{"compound": "LaVOSe2", "space_group": "C2/m", "method": "r2SCAN meta-GGA", "mean Bader basin volume (La) [Å³]": 19.4, "mean Bader basin volume (V) [Å³]": 10.3, "mean Bader basin volume (O) [Å³]": 12.8, "mean Bader basin volume (Se) [Å³]": 27.3}
{"compound": "La3ScMg", "space_group": "C2/m, no. 12", "method": "r2SCAN meta-GGA", "mean Bader basin volume (La) [Å³]": 34.5, "mean Bader basin volume (Sc) [Å³]": 25.7, "mean Bader basin volume (Mg) [Å³]": 29.5}
{"compound": "Nb2VPd9", "space_group": "P4/mmm, no. 123", "method": "r2SCAN meta-GGA", "mean Bader basin volume (Nb) [Å³]": 12.8, "mean Bader basin volume (V) [Å³]": 10.8, "mean Bader basin volume (Pd) [Å³]": 16.2}
{"compound": "TiMn", "space_group": "Fd-3m, no. 227", "method": "r2SCAN meta-GGA", "mean Bader basin volume (Ti) [Å³]": 13.7, "mean Bader basin volume (Mn) [Å³]": 18.5}